First-principles data

compound  symmetry  case  theory  remark  result
amorphous multicomponent oxide with In, Ga and Zn cations in a mole ratio of 1:2:1  -  O atom (bonded to 1 In and 2 Ga; 3.63 Å from the defect) at an O vacancy holding one H (charge -1; as H on metal; the missing O was bonded to 1 In, 1 Ga and 1 Zn; nearest metals Zn at 1.7 Å, Ga at 1.9 Å, In at 2.6 Å, Ga at 3.0 Å and Ga at 3.4 Å)  LAK on r2SCAN geometries  such values missed their lab check; a learned potential made the glass; it may ionize in a larger cell; metals trap two of the electrons, and in HSE06 such forms are almost never as stable as charge +1  NQCC C_Q for ¹⁷O 4.95 MHz
Eu-doped polar orthorhombic ZrO2 (Pca2₁) with Eu on 6.25% of cation sites and charge-compensating vacancies on 1.56% of O sites  -  no applied stress, random alloy modelled by one Zr30Eu2O63 SQS, single-domain, axis convention: 1 the longest axis, 3 parallel to P on the fluorite-referenced branch  DFT-PBEsol  not checked against measurements  piezoelectric tensor component e33 -1.11 C/m2; piezoelectric tensor component e31 -0.59 C/m2; piezoelectric tensor component e32 -1.51 C/m2; piezoelectric tensor component e15 -0.04 C/m2; piezoelectric tensor component e24 0.89 C/m2
reaction Al(Me-amd)(C2H5)2* → Al(C2H5)2* + Me-amd* on Al/Cu-terminated η2-CuAl(001) (axes b < c < a)  -  Me-amd: N,N'-dimethylacetamidinate  optB88-vdW//rev-vdW-DF2  this method puts whole depositions too far uphill  surface reaction energy ΔE, each adsorbate in its own cell -0.12 eV
Ru substituting for Co at the Σ5 (310)[001] symmetric tilt grain boundary of fluorite CoSi2  -  solute concentration per unit boundary area: 1.12 nm⁻²  DFT-r2SCAN  not checked against measurements; a lower structure may exist  segregation energy from the same sort of site in bulk CoSi2 (negative if bound) at the most stable site -1.34 eV
fluorinated wurtzite ZnO(0001), with 5.6 bridging F per nm²  -  recoil ejection of O from the surface, single trajectory, O bonded to 4 Zn atoms of the slab and 1.69 Å lower than the highest atom, given 8.959 eV of kinetic energy along the outward normal, 1.08 nm² supercell, T = 0 K  r2SCAN molecular dynamics  -  atomic-sphere magnetic moment of the O at t = 58.63 fs 1.39 μB; atomic-sphere magnetic moment of the O at t = 76.62 fs 1.48 μB
gallium zinc oxide (amorphous, 5 Ga per 1 Zn)  -  O atom (bonded to 2 Ga and 1 Zn; 3.73 Å from the defect) at interstitial H (charge -1; as a hydroxyl; nearest metals Ga at 2.3 Å, Ga at 2.6 Å, Ga at 2.7 Å, Zn at 3.0 Å and Ga at 3.2 Å)  DFT-r2SCAN  such values missed their lab check; a learned potential made the glass; metals trap two of the electrons; includes a lasting rearrangement of the glass  NQCC C_Q for ¹⁷O 6.06 MHz; electric-field-gradient (EFG) asymmetry η 0.33
Ir(CH2CHCH2)* → Ir* + CH2CHCH2* on the Ir(100) surface  -  -  rev-vdW-DF2  an earlier saddle may be higher  transition-state Ir–C bond length for the bond being broken 3.24 Å; abs(ν_imag) at the TS, rigid slab 89 cm⁻¹; transition-state net Bader charge of the adsorbate -0.25 e; zero-point energy correction to the forward activation energy -0.04 eV
hexagonal La2O3  P-3m1  Hf_La–Vac_La complex, charge +1, spin 1/2, about C1 symmetry, nucleus: La with 7 O at 2.28 to 2.80 Å, 4.0 Å from the atom with the most spin  DD-PBE0 on HSE06 geometries  a lower, rearranged state exists; the isotropic part lacks core polarization  ¹³⁹La Fermi contact hyperfine coupling -3.61 MHz; b(¹³⁹La) (A∥ = a_iso + 2b) 0.92 MHz